Calculations on C2H12Ga2N2 in P21/c with rVV10 yield an atomic volume of 9 Å^3/atom. With MS1, we obtain for Sr2PbSnO in P4/mmm an atomic volume of 27 Å^3/atom. With PBEsol, we obtain for Ti3Co5Al2 in P4/mmm an atomic volume of 12 Å^3/atom. With BLYP+D3, we obtain for Sr2CaNSb in Imma an atomic volume of 26 Å^3/atom. Calculations on Co3PdNi4 in C2/m (-2% biaxial strain in the (100) plane) with SevenNet-0 (machine-learned potential) yield an atomic volume of 11 Å^3/atom. With r2SCAN, we obtain for PdCoNi2Si8 in R-3m (at 6 GPa) an atomic volume of 13 Å^3/atom. With r2SCAN, we obtain for In2Al3AsP4 in R3m (+1.6% biaxial strain in the (0001) plane) an atomic volume of 24 Å^3/atom. With HSE06, we obtain for Ba2CoNbO6 in Fm-3m an atomic volume of 12 Å^3/atom.